{"formula": "short-circuited NiAl(110)/wurtzite GaN(0001)/NiAl(110) capacitor", "case": "8 cation planes thick, CsCl-type NiAl strained to fit the film, abrupt single-domain model, at the interface that the polarization points away from", "xc": "r2SCAN+rVV10", "remark": "not checked against measurements", "areal density of contacts from the film's N to the electrode's Al [per nm²]": 9.1, "shortest length of contacts from the film's N to the electrode's Al [Å]": 1.93, "mean length of contacts from the film's N to the electrode's Al [Å]": 1.98, "areal density of contacts from the film's N to the electrode's Ni [per nm²]": 2.3, "shortest length of contacts from the film's N to the electrode's Ni [Å]": 2.14, "mean length of contacts from the film's N to the electrode's Ni [Å]": 2.14}
{"formula": "a shorted capacitor of wurtzite Al0.67Sc0.33N (0001) between Al-ended RuAl(001) electrodes", "case": "8 cation planes thick, ordered alloy with zigzag chains of the rarer cation, CsCl-type RuAl strained to fit the film, abrupt single-domain model, at the interface that the polarization points away from", "xc": "r2SCAN+rVV10", "remark": "not checked against measurements; the electrode is strained by up to 5.5%", "areal density of contacts from the film's N to the electrode's Al [per nm²]": 10.9, "shortest length of contacts from the film's N to the electrode's Al [Å]": 1.89, "mean length of contacts from the film's N to the electrode's Al [Å]": 1.98, "areal density of contacts from the film's Al to the electrode's Al [per nm²]": 4.8, "shortest length of contacts from the film's Al to the electrode's Al [Å]": 2.84, "mean length of contacts from the film's Al to the electrode's Al [Å]": 2.85}
{"formula": "short-circuited NiAl(110)/wurtzite AlN(0001)/NiAl(110) capacitor", "case": "8 cation planes thick, CsCl-type NiAl strained to fit the film, abrupt single-domain model, at the interface that the polarization points away from", "xc": "r2SCAN+rVV10", "remark": "not checked against measurements; the electrode is strained by up to 6.0%", "areal density of contacts from the film's N to the electrode's Al [per nm²]": 9.6, "shortest length of contacts from the film's N to the electrode's Al [Å]": 1.95, "mean length of contacts from the film's N to the electrode's Al [Å]": 2.01, "areal density of contacts from the film's N to the electrode's Ni [per nm²]": 2.4, "shortest length of contacts from the film's N to the electrode's Ni [Å]": 2.20, "mean length of contacts from the film's N to the electrode's Ni [Å]": 2.20}
{"formula": "short-circuited metal-insulator-metal stack (metal: Al(111), insulator: wurtzite AlN(0001))", "case": "8 cation planes thick, fcc Al strained to fit the film, abrupt single-domain model, at the interface that the polarization points away from", "xc": "r2SCAN+rVV10", "remark": "not checked against measurements; an electrode reconstructed", "areal density of contacts from the film's N to the electrode's Al [per nm²]": 12.0, "shortest length of contacts from the film's N to the electrode's Al [Å]": 1.91, "mean length of contacts from the film's N to the electrode's Al [Å]": 1.93, "areal density of contacts from the film's Al to the electrode's Al [per nm²]": 1.7, "shortest length of contacts from the film's Al to the electrode's Al [Å]": 2.90, "mean length of contacts from the film's Al to the electrode's Al [Å]": 2.90}